DFT results

At the r²SCAN level, the Mo-Co compound MoCo<sub>2</sub> (P6<sub>3</sub>/mmc, no. 194) shows an average DOS within approximately ±0.4 eV of the Fermi level of 1.454 states/eV per atom.